Computed values

Formula; Space group; Case; Theory; Remark; Result
fluorosilicate glass (SiOF) with 7% F (modelled as Si36F8O68); -; reaction Si-F + HBr → Si-Br + HF of one molecule with one Si-F bond, at one 1.58 Å bond picked as typical, with the attacked Si bonded to F at 1.58, O at 1.60, O at 1.60 and O at 1.63 Å, and the leaving F to 1 Si; r2SCAN+rVV10; "this method missed its lab check on reaction energies; the glass is a bond-switching model"; "Gibbs free energy of reaction at 25 °C with the byproduct released to the gas phase and each gas at 1 bar 0.83 eV; Gibbs free energy of reaction at 400 °C with the byproduct released to the gas phase and each gas at 1 bar 0.84 eV; Gibbs free energy of reaction at 900 °C with the byproduct released to the gas phase and each gas at 1 bar 0.85 eV"
decomposition of adsorbed SiHN(C(CH3)(NCH3))(CH3) to adsorbed N,N'-dimethylacetamidinate and adsorbed SiH over Si-terminated CoSi2(111); -; Me-amd: N,N'-dimethylacetamidinate; r2SCAN+rVV10//rev-vdW-DF2; the same calculation in rev-vdW-DF2 missed its lab check; activation energy from the adsorbed reactant 1.08 eV
OH⁻ attack on Ge(SiH3)3–H (molecular model of SiGe) in water with rupture of the Ge–H bond; -; microsolvated by 3 additional H2O, c(etchant) = 1 mol/L, direct path without an adduct; LC-ωPBE-D3(BJ)/SMD//B3LYP-D4; this method missed its lab check; "relative Gibbs energy of the pre-reactive complex (25 °C, separated reactants as zero) 35.3 kJ/mol; Gibbs energy of the transition state relative to the separated reactants (2 Ge-O bonds form, Ge-H breaks and H transfer, 25 °C) 130.2 kJ/mol; G_rel of the product complex (25 °C, reference: infinitely separated reactants) 34.5 kJ/mol"
Si dangling bond (backed by three N) with added Cl near the interface of SiO2 on Si3N4; -; d_int = 6.8 Å (in a-Si3N4, from interface #1); HISS; "one site in one model; the site was built around H, so may be tight; a lower structure may be missing; not checked against measurements"; "binding energy of Cl relative to a free Cl atom (positive if bound), charge state +1 before and after binding 0.09 eV; binding energy with respect to atomic Cl (positive = exothermic binding) at E_F = E_V + E_g/2 of amorphous Si3N4 2.13 eV; E_b(Cl) at E_F = E_C of a-Si3N4 (vs. free Cl atom, E_b > 0 means bound) 2.33 eV"
InGaZnO4; P2/m; Si on Ga's site next to Si on Ga's site, Ga and Zn ordered in rows, charge +2, Ci but nearly C2h symmetry, local vibrational mode: the highest of 8; RPBE at r2SCAN's lattice; its lab check passed, but had no case like this; harmonic wavenumber 932 cm^-1
cubic Au; Fm-3m; O at a vacancy trap site; DFT-r2SCAN; not checked against measurements; "log10 of the vacancy-to-host-atom ratio at which half of the oxygen is trapped at 100 °C -6.1; log10 of the vacancy-to-host-atom ratio at which half of the oxygen is trapped at 400 °C -3.8; log10 of the vacancy-to-host-atom ratio at which half of the oxygen is trapped at 800 °C -2.7"
bare Ru(0001); -; "reaction HfCp(NMe2)3 → C11H22HfN3* + H* (by C-H scission; HfCp(NMe2)3 = (cyclopentadienyl)tris(dimethylamido)hafnium) at a full inhibitor layer of N,N-dimethylaniline (bound by PhNMe2 → C8H10N* + ½ H2; 1.9 per nm²), 1.57 nm² cell"; optB88-vdW//r2SCAN+rVV10; "not checked against measurements; a product has no bond to the surface, and might desorb"; reaction energy before product desorption, relative to the separated reactants 0.02 eV
aqueous cleavage of the Si-As bond of Si(OH)3-AsH2 (a cluster model of arsenic-doped silicon) by HF; -; microsolvated by 3 extra waters, 1 mol/L etchant, associative route; ωB97M-V/SMD//B3LYP-D4; "this method missed its lab check; in ωB97M-V/SMD it lies below a neighboring minimum, so is no barrier from that side"; free energy at 25 °C of the third activated complex (2 hydrogen transfers) with the separated reactants taken as zero 30.0 kJ/mol
wurtzite Al0.67Sc0.33N with Ge on 12.5% of the cation sites and compensating vacancies on 4.17% of the cation sites; -; stress-free, one quasi-random Al24Sc16Ge6N48 cell, uniform polarization reversal through the layered hexagonal structure; DFT (LDA); "the same calculation in r2SCAN+rVV10 missed its lab check; real films switch at far lower fields"; "theoretical intrinsic coercivity from the steepest slope of the polarization-reversal path, forward 11.0 MV/cm; intrinsic coercive field for backward switching, from the steepest slope of the energy path 11.2 MV/cm"
WF6 on fluorinated wurtzite ZnO(10-10) with 11.9 F/nm²; -; coverage 0.75 per nm², reacted: split into WF5 (on O and Zn) and F (on Zn), 1 W-F bond opened; RPBE-D3//r2SCAN+rVV10; "not checked against measurements; the surface is metastable, as it has a lower form; other products may be lower"; reactive chemisorption energy, gas-phase reference (negative = exothermic) 0.07 eV
amorphous oxide of In and Zn in the atomic ratio 1:3; -; "O atom (bonded to 2 In and 2 Zn; 2.60 Å from the defect) at interstitial H (charge -1; as H on metal; nearest metals In at 2.0 Å, In at 2.1 Å, Zn at 2.4 Å, Zn at 2.6 Å and Zn at 2.7 Å)"; DFT-r2SCAN; "not checked against measurements; a learned potential made the glass; usually not the lowest form at this charge; without the cell's charged background, about 0.2 eV higher per unit of positive charge; with the core hole its sign may differ"; "initial-state O 1s core-level shift (CLS) from the mean O binding energy in the defect-free film 0.38 eV; O 1s binding energy shift without final-state effects, relative to the same atom in the absence of the defect -0.07 eV"
α-Al2O3; R-3c; Ag_{Al} center; DFT-r2SCAN; -; "net atomic charge of Ag from Bader analysis, defect charge state +2 1.54 e; net atomic charge of Ag from Bader analysis, defect charge state +1 1.41 e; net atomic charge of Ag from Bader analysis, defect charge state 0 1.24 e; net atomic charge of Ag from Bader analysis, defect charge state -1 1.00 e; net atomic charge of Ag from Bader analysis, defect charge state -2 0.60 e"
[Al(NMe2)3]2 adsorbed on bare Cu(111); -; molecular adsorption, coverage 0.67 nm⁻²; rev-vdW-DF2; -; shortest bond length between an N atom of the adsorbate and an Cu atom of the surface 2.27 angstrom
amorphous SiO2 surface with an OH density of 4.1 nm⁻²; -; "reaction PhCOOH → C7H5O2* + H* (by O-H scission, opening one of the surface's Si-O bonds; PhCOOH = benzoic acid), 1.45 nm² surface unit cell"; optB88-vdW//r2SCAN+rVV10; "r2SCAN+rVV10 missed its lab check on barriers; one patch of a glass that a learned potential made; the slab has a lower form"; "transition-state energy relative to the adsorbed state 1.27 eV; transition-state level, with the zero of energy at the separated reactants -0.36 eV"
the gas-phase dissociative electron attachment e⁻ + TaCl5(OH2) → TaCl4(OH2) + Cl⁻; -; -; PBE0-D3(BJ)//ωB97X-D3(BJ); not checked against measurements; 0 K thermochemical threshold energy 0.15 eV
H-covered Si(001)-2×1; -; band of the rock of BH2 bonded to two Si (one mode per cell) at the reacting site after the step BH3(g) + H* → BH2* + H2(g) (at a surface Si atom), 2.4 nm² cell; r2SCAN+rVV10; "not checked against measurements; this method's intensities are noisy on Si and Ge, and weak ones by twofold or more; the product may have lower forms"; out-of-plane IR intensity per cell 0.0 km/mol